DFT results

Calculations on a two-dimensional (2D) nanosheet of SnPt2Se3S3 with HSEsol yield a calculated direct band gap of 1.328 eV.
With DFT-LDA, we obtain for CoPd2NiGe4 (space group Pm) an average DOS within approximately ±0.2 eV of the Fermi level of 0.314 states/eV per atom.